{"compound": "Ca2F2S", "space_group": "No. 139", "method": "HSE06 hybrid DFT", "density [g/cm³]": 3.001, "mean distance to the nearest neighbour [Å]": 2.460, "mean distance from S to its 20 nearest neighbours [Å]": 3.402}
{"compound": "GaAl4BAs6", "space_group": "Cm", "method": "r2SCAN meta-GGA", "density [g/cm³]": 4.153, "mean distance to the nearest neighbour [Å]": 2.331, "lattice constant a [Å]": 20.37, "lattice constant b [Å]": 3.893, "lattice constant c [Å]": 6.436, "β of the conventional cell [°]": 90.08}
{"compound": "NbTi3Zn2", "space_group": "No. 123", "method": "DFT (PBEsol)", "density [g/cm³]": 6.499, "mean distance to the nearest neighbour [Å]": 2.727, "lattice constant a [Å]": 3.209, "lattice constant c [Å]": 9.110, "mean distance from the Zn site to its 14 nearest neighbours [Å]": 2.907}
{"compound": "ordered InAs0.4Sb0.6", "space_group": "No. 119", "method": "r2SCAN meta-GGA", "density [g/cm³]": 5.576, "mean distance to the nearest neighbour [Å]": 2.750, "lattice constant a [Å]": 4.520, "lattice constant c [Å]": 31.76, "mean distance from the In site to its 4 nearest neighbours [Å]": 2.763}